InGaAl2P4 [P-42m] was studied in PET-OMat-S+D3(BJ) (machine-learned potential), where its average volume per atom equals 21.4 Å3/atom.
Within r²SCAN, HgIn$_4$Sb$_4$S [R3m] (+2% uniaxial strain along [1-100]) is found to have an average volume per atom of 33.9 Å3/atom.